Computed values

Si on Ga's site at the Ga core of the perfect 60° dislocation in gallium monoarsenide (F-43m) (Burgers vector 1/2⟨110⟩, line along ⟨110⟩, glide plane (111), core structure: glide set, with a 5/7 ring and a single period, one defect per 16.0 Å of line) was studied in HSE06 on r2SCAN geometries (remark: the same calculation in r2SCAN missed its lab check in Si; includes the potential of a charged line, which depends on the cell), where its binding energy to the dislocation (positive = attractive) for a mid-gap Fermi level, charge state -1 at the core and +1 in the bulk equals 0.43 eV and its binding energy to the dislocation in charge state +1 (positive = attractive) equals 0.42 eV. Within r2SCAN, B on Si's site at the Si core of the 90° Shockley partial in SiC (F-43m) (Burgers vector 1/6⟨112⟩, line along ⟨110⟩, glide plane (111), core structure: glide set, with the double-period reconstruction, one defect per 12.3 Å of line) (remark: this method missed its lab check in Si) is found to have a segregation energy to the dislocation with EF at VBM + 0.52 eV, sign chosen so that positive means attraction of 2.50 eV and a segregation energy to the dislocation with EF at VBM + 1.72 eV, sign chosen so that positive means attraction of 0.68 eV.